DFT-r2SCAN predicts that Sc2GeTe (space group P-6m2) has an electrical resistivity at 300 K of 35.1 μΩ cm.
DFT-PBEsol predicts that cubic LuRu (space group Pm-3m) has an electrical resistivity at 300 K of 8.7 μΩ cm.
DFT-r2SCAN gives cubic Ca3AlN (space group Pm-3m) an electrical resistivity at 300 K of 27.8 μΩ cm.
DFT-r2SCAN predicts that tetragonal LuPd2Au (space group P4/mmm) has an electrical resistivity at 300 K of 9.8 μΩ cm.
DFT-PBEsol predicts that cubic Sc2TcZn (space group Fm-3m) has an electrical resistivity at 300 K of 22.5 μΩ cm.
DFT-r2SCAN predicts that CaYCdIn (space group F-43m) has an electrical resistivity at 300 K of 20.2 μΩ cm.
DFT-r2SCAN gives Zr2Cu (space group I4/mmm) an electrical resistivity at 300 K of 34.4 μΩ cm.
DFT-r2SCAN predicts that tetragonal NbSiSb (space group P4/nmm) has an electrical resistivity at 300 K of 18.8 μΩ cm.
DFT-PBEsol predicts that HfCuGe2 (space group P4/nmm) has an electrical resistivity at 300 K of 20.9 μΩ cm.
DFT-PBEsol gives tetragonal NaGaAl (space group P4/nmm) an electrical resistivity at 300 K of 17.4 μΩ cm.
DFT-PBEsol predicts that OsSi (space group Pm-3m) has an electrical resistivity at 300 K of 4.2 μΩ cm.
DFT-r2SCAN gives orthorhombic MgNiAl2 (space group Cmcm) an electrical resistivity at 300 K of 8.3 μΩ cm.
DFT-r2SCAN predicts that hexagonal Nb2BeBP (space group P-6m2) has an electrical resistivity at 300 K of 30.5 μΩ cm.
DFT-PBEsol predicts that LiPt2In (space group P4/mmm) has an electrical resistivity at 300 K of 4.6 μΩ cm.
DFT-r2SCAN predicts that Ti2O (space group Pnnm) has an electrical resistivity at 300 K of 25.4 μΩ cm.
DFT-r2SCAN predicts that tetragonal CaIrSi3 (space group I4mm) has an electrical resistivity at 300 K of 33.2 μΩ cm.
DFT-PBEsol gives Hf2SnC MAX phase an electrical resistivity at 300 K of 14.7 μΩ cm.
DFT-r2SCAN predicts that L10 PtZn (space group P4/mmm) has an electrical resistivity at 300 K of 3.1 μΩ cm.
DFT-r2SCAN gives Ti2PdN (space group P63/mmc) an electrical resistivity at 300 K of 34.8 μΩ cm.
DFT-PBEsol gives cubic Hf4C3N (space group Pm-3m) an electrical resistivity at 300 K of 13.2 μΩ cm.
DFT-r2SCAN predicts that Rh3BeZnSi (space group P3m1) has an electrical resistivity at 300 K of 4.5 μΩ cm.
DFT-PBEsol gives rhombohedral Sr4Pt4SiP3 (space group R3) an electrical resistivity at 300 K of 193.6 μΩ cm.
DFT-r2SCAN gives Lu3AlN (space group Pm-3m) an electrical resistivity at 300 K of 24.2 μΩ cm.
DFT-PBEsol gives ScNi2Al5 (space group I4/mmm) an electrical resistivity at 300 K of 10.3 μΩ cm.
DFT-PBEsol predicts that tetragonal Pt5AlP (space group P4/mmm) has an electrical resistivity at 300 K of 19.7 μΩ cm.
DFT-PBEsol predicts that hexagonal BaCdSi (space group P6_3/mmc) has an electrical resistivity at 300 K of 82.5 μΩ cm.
DFT-PBEsol gives trigonal NaSrCu2P2 (space group P-3m1) an electrical resistivity at 300 K of 13.5 μΩ cm.
DFT-PBEsol predicts that TiGaAl2 (space group I4/mmm) has an electrical resistivity at 300 K of 10.2 μΩ cm.
DFT-r2SCAN gives LiRhSb (space group P4/nmm) an electrical resistivity at 300 K of 45.7 μΩ cm.
DFT-PBEsol predicts that YbGaSn (space group P63/mmc) has an electrical resistivity at 300 K of 27.3 μΩ cm.
DFT-PBEsol predicts that hexagonal YPd3H (space group P6_3/mmc) has an electrical resistivity at 300 K of 11.0 μΩ cm.
DFT-r2SCAN predicts that tetragonal CaZn2Al2 (space group I4/mmm) has an electrical resistivity at 300 K of 8.6 μΩ cm.